{"formula": "ZnTe", "sg": "F-43m", "case": "H migration by the interstitial mechanism, path: the lowest for long-range travel, charge +1", "xc": "GGA-PBEsol", "remark": "a rival form or path lies close; not checked against measurements", "lowest principal value of the saddle's elastic dipole less the ground state's orientation average (positive if it expands the crystal) [eV]": -4.7, "middle principal value of the saddle's elastic dipole less the ground state's orientation average (positive if it expands the crystal) [eV]": -1.1, "highest principal value of the saddle's elastic dipole less the ground state's orientation average (positive if it expands the crystal) [eV]": -0.9}
{"formula": "antipolar orthorhombic (Pbca) ZrO2 with Sn on 6.25% of the cation sites", "case": "stress-free, one quasi-random Zr30Sn2O64 cell", "xc": "HSE06 on r2SCAN+rVV10 geometries", "remark": "not checked against measurements", "calculated band gap (counting any defect levels) [eV]": 5.3}
{"formula": "silanol-terminated SiO2(101) in the α-cristobalite structure, αOH = 4.9 OH/nm² (single silanols only)", "case": "reaction O-MoCl2(OH)2* + H2O → O-MoCl(OH)3* + HCl (co-reactant's ligand exchange; following O-H* + MoCl5 → O-MoCl4* + HCl and then O-MoCl4* + H2O → O-MoCl3(OH)* + HCl and then O-MoCl3(OH)* + H2O → O-MoCl2(OH)2* + HCl; the grafted Mo is bonded to one O of the surface), surface cell area 1.63 nm²", "xc": "ωB97M-V//r2SCAN+rVV10", "remark": "r2SCAN+rVV10 missed its lab check on barriers; a lower path may exist; other bonds change too", "activation barrier (from the adsorbed state) [eV]": 0.83, "transition-state energy (relative to the separated reactants) [eV]": 0.01, "reverse barrier (from an intermediate) [eV]": 0.53, "overall barrier (largest rise from any state to a later one, desorption included) [eV]": 1.01}
{"formula": "substitutional N at the O site in amorphous InGaZnO4", "case": "charge -1, as a nitride ion, with N bonded to In at 2.06 Å, In at 2.08 Å, In at 2.13 Å, In at 2.37 Å", "xc": "r²SCAN", "remark": "a learned potential made the glass", "highest harmonic wavenumber of the defect's atoms, with the host held [cm-1]": 663, "Bader charge of that N [e]": -1.50}
{"formula": "an isolated pair of neutral S and Ti atoms", "case": "lowest electronic state found, spin-unrestricted", "xc": "scalar-relativistic CCSD(T)", "remark": "unlike r2SCAN's", "net number of unpaired spins (1.2 Å apart)": 2, "net number of unpaired spins (1.3 Å apart)": 0.00, "net number of unpaired spins (1.4 Å apart)": 0.00, "net number of unpaired spins (1.5 Å apart)": 0.00, "net number of unpaired spins (1.6 Å apart)": 0.00}
{"formula": "isolated H⁰–H⁰ atom pair", "case": "b = 0 trajectory on the lowest electronic state found, as a function of relative translational energy", "xc": "scalar-relativistic CCSD(T)", "remark": "not checked against measurements", "distance of closest approach (at 1 eV) [Å]": 0.3914, "distance of closest approach (at 3 eV) [Å]": 0.3583, "distance of closest approach (at 10 eV) [Å]": 0.2853, "distance of closest approach (at 30 eV) [Å]": 0.1921, "distance of closest approach (at 100 eV) [Å]": 0.0964}
{"formula": "vapor-phase abstraction reaction of MoCl5 with hydrogen atoms producing MoCl4 and HCl", "xc": "CCSD(T)//ωB97X-D3(BJ)", "remark": "the same calculation in ωB97M-V missed its lab check on activation energies; its basis overbinds saddles with such heavy atoms, so the barrier is probably too low", "activation enthalpy at 298 K (from separated reactants, triplet path) [kJ/mol]": 0.2}
{"formula": "gaseous Si(OMe)3(OiPr)", "case": "name: isopropoxytrimethoxysilane", "xc": "ωB97M-V//ωB97X-D3(BJ)", "O 2p share of the orbital emptied by vertical ionization [%]": 70, "C 2p share of the orbital emptied by vertical ionization [%]": 19, "H 1s share of the orbital emptied by vertical ionization [%]": 7, "root-mean-square radius of the orbital emptied by vertical ionization [Å]": 2.0}
{"formula": "adsorbed CH3OH on Ni/Si-terminated NiSi(111)", "xc": "detailed balance with unit sticking on r2SCAN+rVV10//rev-vdW-DF2", "remark": "the same calculation in rev-vdW-DF2 missed its lab check on binding energies", "log10 of the desorption rate constant in s⁻¹ (200 °C)": 6.1, "log10 of the desorption rate constant in s⁻¹ (300 °C)": 7.8, "log10 of the desorption rate constant in s⁻¹ (400 °C)": 9.0}
{"formula": "CCHCHCCHC* dissociation into CHCCHCHC* and C* on Ru(10-11)", "xc": "RPBE//rev-vdW-DF2", "remark": "not checked against measurements", "reaction energy (each species adsorbed separately) [eV]": -0.02}
{"formula": "short-circuited Ru/wz-AlN/Ru heterostructure with all layers (0001)-oriented", "case": "10 cation planes thick, hcp Ru strained to fit the film, abrupt single-domain model, planes counted from the interface that the polarization points away from", "xc": "r2SCAN+rVV10", "remark": "not checked against measurements", "mean cation Bader charge in cation plane 7 [e]": 2.40, "mean cation Bader charge in cation plane 8 [e]": 2.40, "mean cation Bader charge in cation plane 9 [e]": 2.39, "mean cation Bader charge in cation plane 10 [e]": 2.28}
{"formula": "O_i in a-In2O3", "case": "total charge -1, r(O–In) = 2.04 Å, 2.17 Å, 2.22 Å", "xc": "r²SCAN", "remark": "a learned potential made the glass", "Bader charge of that O [e]": -1.14}